crystal, system, functional, remark, result
hydroxylated α-cristobalite SiO2(101) surface with a single-silanol density of 4.9 OH/nm², "etch step (*O)2SiF2 + HF(g) → (*O)SiF3 + *OH (HF breaking the Si-O back bond, with a neighbouring group of the surface as the proton's relay; once the site has reacted with 1 HF), periodic surface cell, 1.63 nm² in area", ωB97M-V//r2SCAN+rVV10, not checked against measurements, reactant adsorption energy before reaction (negative means binding) -0.53 eV; ΔE from the separated reactants to the product -0.41 eV
(111) surface of silicon with one H atop every top-layer Si atom, "etch step (*Si)SiCl3 + Cl(g) → *Si• + SiCl4(g) (Cl• breaking the last Si-Si back bond; once the site has reacted with 2 HCl), periodic surface cell, 1.15 nm² in area", RPBE//r2SCAN+rVV10, not checked against measurements; without the halogen atom's spin-orbit coupling, "reactant adsorption energy before reaction (negative means binding) -0.22 eV; E_rxn, isolated reactants to isolated products -3.48 eV"
"Si(001)-(2×1):H with one Ga atom immediately below the reaction site, which is itself not part of the H coverage", "reaction B2H6(g) → BH3* + BH3(g) (dissociative adsorption) at the two atoms of one dimer (bare Si and bare Si), slab model with a 2.36 nm² lateral cell", r2SCAN+rVV10, not checked against measurements, "reactant adsorption energy (negative if bound) -0.30 eV; energy of reaction between isolated reactants and isolated products 1.23 eV; overall reaction energy at the best site found, separated reactants to separated products 0.36 eV"
clean Ge(001)-(2×1), "reaction BH3(g) → BH2* + H* (dissociative adsorption) at the two atoms of one dimer (bare Ge and bare Ge), slab model with a 2.56 nm² lateral cell", rev-vdW-DF2//r2SCAN+rVV10, not checked against measurements, reactant adsorption energy (negative if bound) -1.18 eV
"fluorinated m-HfO2(-111), F areal density 18.3 × 10¹⁴ cm⁻²", "ligand transfer F* + NbCl5 → Cl* + NbFCl4, which hands Cl to a top Hf atom (originally bonded to 5 F and 3 O), periodic surface cell, 1.31 nm² in area", RPBE//r2SCAN+rVV10, "not checked against measurements; the starting site has a lower form; the surface is metastable, as it has a lower form", "reactant adsorption energy before reaction (negative means binding) 0.97 eV; ΔE from separated reactants to adsorbed products, prior to desorption 0.24 eV; ΔE_rxn (separated reactants → separated products, lowest-energy surface configuration found) 0.30 eV"
Si0.5Ge0.5(100)-(2×1) with one Cl per dimer atom, "etch step (*Ge)(*Si)SiCl2 + Cl2(g) → (*Si)SiCl3 + *GeCl (Cl2 breaking the Si-Ge back bond; once the site has reacted with 1 Cl2), periodic surface cell, 1.22 nm² in area", r2SCAN+rVV10, not checked against measurements; includes the strain of a crowded layer; one random arrangement of the alloy, reactant adsorption energy before reaction (negative means binding) -0.20 eV; ΔE from the separated reactants to the product -1.85 eV
amorphous InGaZnO4 with 6.9 OH/nm², "reaction O-SiH2(NEt2)* + H2O → O-SiH2(OH)* + HNEt2 (co-reactant's ligand exchange; following O-H* + SiH2(NEt2)2 → O-SiH2(NEt2)* + HNEt2; the grafted Si is bonded to one O of the surface), slab model with a 1.16 nm² lateral cell", rev-vdW-DF2//r2SCAN+rVV10, not checked against measurements; one patch of a glass that a learned potential made, "reactant adsorption energy (negative if bound) -0.76 eV; energy of reaction between isolated reactants and isolated products -0.31 eV; overall reaction energy at the best site found, separated reactants to separated products -0.42 eV; energy of the adsorbed products relative to the separated reactants, before desorption -1.00 eV; desorption energy of the gas-phase product 0.68 eV"
"hydroxylated monoclinic ZrO2(-111), with 4.5 bridging OH per nm²", "reaction O-H* + ZrCp(NMe2)3 → O-Zr(NMe2)3* + CpH (first ligand exchange), 1.33 nm² cell", HSE06-D3(BJ)//r2SCAN+rVV10, not checked against measurements; a more strongly bound state lies off this path, reactant adsorption energy (negative if bound) -1.61 eV
H-covered (11-20) face of 4H-SiC, "reaction SiCl2(g) + H* → SiHCl2* (insertion in a surface bond) at a surface Si atom, slab model with a 1.07 nm² lateral cell", ωB97M-V//r2SCAN+rVV10, not checked against measurements, reactant adsorption energy (negative if bound) -0.52 eV; ΔE_rxn from the separated reactants to the product -1.45 eV
β-Si3N4(0001) with 6.0 NH2 and 6.0 NH per nm², "reaction N-H* + Ta(NMe2)5 → N-Ta(NMe2)4* + HNMe2 (first ligand exchange), 1.50 nm² cell", rev-vdW-DF2//r2SCAN+rVV10, not checked against measurements, "reactant adsorption energy (negative if bound) -0.59 eV; energy of reaction between isolated reactants and isolated products -0.08 eV; energy of the adsorbed products relative to the separated reactants, before desorption 0.61 eV"
bare Cu(111), "reaction WCl5 → WCl4* + Cl* (dissociative adsorption), 0.88 nm² cell", RPBE//r2SCAN+rVV10, not checked against measurements, "reactant adsorption energy (negative if bound) -0.01 eV; ΔE_rxn from the separated reactants to the product -0.04 eV; reaction energy at the most stable site found, from separated reactants to product -0.13 eV"
"hydroxylated α-Al2O3(0001), with 5.1 terminal OH and 5.1 bridging OH per nm²", "reaction O-H* + SiMe3(NMe2) → O-SiMe3* + HNMe2 (first ligand exchange), slab model with a 1.37 nm² lateral cell", rev-vdW-DF2//r2SCAN+rVV10, not checked against measurements, "reactant adsorption energy (negative if bound) -0.65 eV; energy of reaction between isolated reactants and isolated products -0.87 eV; energy of the adsorbed products relative to the separated reactants, before desorption -1.17 eV; desorption energy of the gas-phase product 0.30 eV"